First-principles data

Hf2AuCuSi4 (P-4m2), +1.6% biaxial strain in the (110) plane, other dimensions held; PBEsol; average nearest-neighbor distance 2.617 angstrom; shortest bond length from Hf to its first coordination sphere 2.732 angstrom; d<sub>max</sub> from Hf to its first coordination shell 3.122 angstrom
Na3N (P63/mmc); PBEsol (remark: doubtful: the cell is unstable against strain in DFT); c<sub>11</sub> 35.02 GPa; c<sub>12</sub> 42.04 GPa; c<sub>13</sub> 14.66 GPa; c<sub>33</sub> 81.74 GPa; c<sub>44</sub> 12.08 GPa
Ca7Fe4Ge13 (P4/m); PBE; a-axis lattice constant 10.42 angstrom; cell length c 4.361 angstrom
monoclinic MgZnTe<sub>2</sub> (Cm); PBEsol; density 4.673 g/cm3; average nearest-neighbor distance 2.673 angstrom; a-axis lattice constant 16.32 angstrom; lattice constant b 4.403 angstrom; cell length c 7.689 angstrom; conventional unit cell angle β 117.5 deg